| crystal | space group | system | theory | remark | result |
|---|---|---|---|---|---|
| ordered PbTe0.5S0.5 | Imma, #74 | - | PET-MAD-S 1.6 (machine-learned potential) | - | V/N 31.1 Å³ per atom |
| ordered PdNiGe0.5Si1.5 | Pm, #6 | - | MACE-MPA-0 (machine-learned potential) | without LO-TO splitting | highest optical phonon frequency at Γ 356 cm^-1 |
| rhombohedral GeTe | - | +1.6% biaxial strain in the (11-20) plane, other dimensions held | PBEsol | - | energy difference ΔE with respect to the unstrained lattice 4.058 meV per atom; ⟨σ∥⟩ (tension positive) 1.564 GPa |
| Fe3Li2O8Sb | Cc, #9 | - | r²SCAN | - | theoretical gap between occupied and unoccupied bands at the sampled k-points (may overestimate the band gap, reported as 0 below 0.1 eV) 1.11 eV |
| Li2Fe2F7 | Imm2 | - | r²SCAN | - | magnetic moment per atom 0.05 μ_B/atom |
| TaVS2 (tantalum vanadium sulfide) | R-3m, #166 | - | PBEsol | - | lattice parameter along the a axis 3.049 Å; lattice parameter c 21.26 Å; ρ 8.617 g/cc; mean nearest-neighbor separation 2.467 Å |
| RuPtMn2 | F-43m | - | PBEsol | not the ground state; doubtful | V/N 13.4 Å³ per atom |
| ordered Zn0.5Cd0.5Se0.5Te0.5 | Pmm2, #25 | -2% uniaxial strain along [010] | Stillinger-Weber (force field) | - | energy difference ΔE with respect to the unstrained lattice 2.263 meV per atom; uniaxial stress (+ tensile, − compressive) -1.312 GPa |